Calculated properties

Compound	Space group	Case	Functional	Remark	Result
molybdenum mononitride	Pnma	vacancy-assisted nickel migration, on Mo's site, paired with a vacancy of Mo, axes b < c < a	r2SCAN meta-GGA	-	net Bader charge of the Ni atom in the transition state 0.61 e; m_Ni at the TS 0.33 μB; V_rel (saddle point) -3.7 Å³; shortest Ni-N interatomic distance at the saddle point 1.99 Å; shortest Ni-Mo interatomic distance at the saddle point 2.45 Å
clean monoclinic HfO2(-111) substrate after SiCl4 adsorption	-	coverage 0.76 per nm², reacted: split into SiCl3 (on Hf and O) and Cl (on Hf), 1 Si-Cl bond opened	rev-vdW-DF2//r²SCAN+rVV10	not checked against measurements; other products may be lower	reactive adsorption energy relative to the gas-phase molecule (negative = exothermic) -2.49 eV
reaction Al(C2H5)(dmap)* → Al(dmap)* + C2H5* on Al/Ni-terminated NiAl(110)	-	dmap: 1-dimethylamino-2-propoxide	harmonic transition-state theory on optB88-vdW//rev-vdW-DF2	the same calculation in rev-vdW-DF2 missed its lab check on barriers	log10 of the rate constant of the forward reaction in s⁻¹ at 200 °C 1.6; log10 of the rate constant of the forward reaction in s⁻¹ at 300 °C 3.5; log10 of the rate constant of the forward reaction in s⁻¹ at 400 °C 4.9; log10 k_b (s⁻¹ per site, unit coverages) at 300 °C 9.9
initially clean rutile TiO2(110) with 2.6 O atoms per nm² each replaced by 2 Cl atoms	-	1.15 nm² cell	r²SCAN+rVV10	a rebuilt layer, which a real surface needn't reach; sensitive to the slab's thickness	valence band maximum of the slab's upper half relative to vacuum -8.24 eV; lowest unoccupied state in the upper half of the slab, referenced to the vacuum level -6.00 eV
Ge(100)-(2×1), with one H on each dimer atom	-	gain peak (mostly the umbrella of CH3 bonded to N; the higher in wavenumber of 2 such) in the infrared difference spectrum (after less before, reacting groups only, field normal to the surface, 20 cm-1 line width) of the step Ge-H* + SiMe3(NMe2) → Ge-NMe2* + SiHMe3, 1.3 nm² cell	r²SCAN+rVV10	the product may have lower forms	harmonic vibrational frequency 1446 cm^-1
O vacancy in amorphous In–Ga–O with a cation ratio In:Ga of 1:1	-	180-atom sample no. 3	HSE06 + transition-state theory with r²SCAN prefactors	a learned potential made the glass; not checked against measurements; the highest saddle's energy is only estimated; corrected for the glass's own relaxation	log10 D_eff [cm²/s] (T = 100 °C, E_F = CBM, trapping at q = 0) -24.5; log10 D_eff [cm²/s] (T = 200 °C, E_F = CBM, trapping at q = 0) -19.7; log10 D_eff [cm²/s] (T = 300 °C, E_F = CBM, trapping at q = 0) -16.6
Si–Si bond rupture in aqueous medium with HF as the etching species (silicon represented by the cluster Si(SiH3)F2–SiH3)	-	1 further explicit water, etchant at 1 mol/L, direct path with no adduct	LC-ωPBE-D3(BJ)/SMD//B3LYP-D4	this method missed its lab check	Gibbs free energy barrier at 25 °C (largest rise from the reactants or any preceding minimum) 129.1 kJ mol⁻¹; log10 of the Eyring rate constant per bond (s⁻¹) at 25 °C and 1 M etchant -9.8
aqueous In(OH)2(H2O)-PH2 + HBr reaction (In–P cleavage, InP cluster model)	-	3 further explicit waters, etchant at 1 mol/L, its parts already together, a path on which the metal first binds the new group	B3LYP-D4/C-PCM	this method missed its lab check; a lower path may exist; the metal has fewer neighbors than in many solids, so may react far more easily than its film; the metal may hold too few waters; ωB97M-V's barriers on metals are below measured ones	free energy rise between the two structures that determine the ωB97M-V barrier (25 °C) 149.4 kJ mol⁻¹